{"formula": "freestanding HfO₂ membrane with (001) faces and 6 cation layers, derived from the monoclinic P21/c polymorph", "case": "with 2 adsorbed NH₃ per face in a 26 Å² surface unit cell", "xc": "HSE06 on r2SCAN+rVV10 geometries", "remark": "not checked against measurements", "specific surface energy (mean of both faces, relative to the crystal and free NH3 at 0 K) [J/m^2]": 0.5, "relative energy (references: bulk monoclinic P21/c and free NH₃, 0 K) [meV per cation]": 140.4, "binding energy per adsorbed NH₃ relative to the pristine film (negative for favorable binding) [eV]": -0.905}